Simulation summary

crystal & case & method & remark & result \\
\hline
bilayer of GaSe-type Ga2SeTe (Te-Ga-Ga-Se from the bottom) on ZrSe2 sliding from AbC AbbA to AbC BccB stacking & site letters run upward, cations lowercase and anions uppercase, layers constrained to equal in-plane lattice constants & rev-vdW-DF2 & not checked against measurements; rough, as the gap is nearly or fully closed & change in the electrostatic potential step (vacuum above minus below) -10.1 mV; switchable 2D polarization (half the magnitude of the change in the vertical dipole per area) 0.045 pC/m \\
(2×1)-reconstructed Si0.5Ge0.5(100) with each dimer atom capped by a single H & C atom (in C6H18N3Sn; bonded to 3 H and N; one of 6 alike) of the adsorbed product of the step Si-H* + Sn(NMe2)4 → Si-Sn(NMe2)3* + HNMe2, surface concentration Γ = 0.82 nm⁻² & HSE06 ΔSCF on r2SCAN+rVV10 geometries & not checked against measurements; one random arrangement of the alloy; the product may have lower forms & core-level C 1s binding-energy shift (relative to C bonded to 3 H and N in gaseous Sn(NMe2)4) -1.17 eV \\
a-InGaO (In:Ga = 3:1) & Ga atom (bonded to 4 O; 3.54 Å from the defect) at an O vacancy (charge +2; the missing O was bonded to 2 In and 1 Ga; nearest metals Ga at 2.3 Å, In at 2.5 Å, In at 2.5 Å, Ga at 2.6 Å and In at 2.9 Å) & LAK on r2SCAN geometries & such values missed their lab check; a learned potential made the glass & quadrupole coupling C_Q of ⁷¹Ga 11.9 MHz \\
BH2 adsorbed on the Mo(321) surface precovered with 6.3 × 10^14 Br atoms/cm² & simulation cell of 1.11 nm² in the surface plane & rev-vdW-DF2 & - & shortest bond from adsorbate B to surface Mo 2.26 Å; shortest bond from adsorbate H to surface Mo 1.94 Å; longest B-H bond length within the adsorbate 1.29 Å \\
single Cd atom on freestanding 1T-HfSe2 monolayer with two Se vacancies at nearest sites on opposite faces & - & r2SCAN+rVV10 & not checked against measurements; the empty opening is metastable & barrier to pass through the sheet from where it lands 1.18 eV; barrier to pass through the sheet from its deepest site 1.24 eV \\
tetragonal-phase (P4mm) PbTiO3 (001) capacitor with a SrO-ended SrRuO3(001) lower electrode and an Al(001) upper electrode, shorted & film of 17 cation planes, TiO2-terminated on both sides, cubic SrRuO3 perovskite and fcc aluminum adopting the film's in-plane lattice, abrupt single-domain model, polarized away from the top interface & r2SCAN+rVV10 & not checked against measurements; an electrode reconstructed; carriers spilled into the film in r2SCAN+rVV10, so barriers and fields reflect a pinned band edge, not the interface & out-of-plane electric field in the film (negative if it opposes the polarization) -0.1 MV/cm \\
single-layer MoS2 in which S has been replaced by Cl at a density of 2.9 per square nanometre & recoil ejection of MoCl2 from the surface, outward-normal kick to the whole MoCl2 group incl. shared ligands, 4 Mo-S and 4 Cl-Mo bonds to the surface, Mo 1.90 Å below the highest atom, 1.40 nm² cell, 0 K, one trajectory, 13.12 eV recoil & r2SCAN molecular dynamics & - & force pulling the MoCl2 back (at 14.8 fs) 7.73 eV/Å; force pulling the MoCl2 back (at 30.71 fs) 5.44 eV/Å; force pulling the MoCl2 back (at 49.44 fs) 2.15 eV/Å; force pulling the MoCl2 back (at 72.46 fs) 1.79 eV/Å; force pulling the MoCl2 back (at 97.45 fs) 2.10 eV/Å; force pulling the MoCl2 back (at 125.57 fs) 1.69 eV/Å \\
substrate-free Hf0.5Zr0.5O2 film 6 cation layers thick, cut parallel to the (101) plane of the tetragonal P42/nmc crystal & indexed on a 3.6 × 3.6 × 5.2 Å cell, Hf and Zr in alternate planes, with 2 H2O taken up on each face, doped with 1 Ti for Hf per 45 Å² cell, dopants in the middle layers & r2SCAN+rVV10 & not checked against measurements; the doped film is only metastable; sensitive to the arrangement of H; its sign can depend on which middle layer the dopants took & change on doping in the vacuum-level step (face with the higher vacuum level before doping minus face with the lower vacuum level before doping) -0.02 eV \\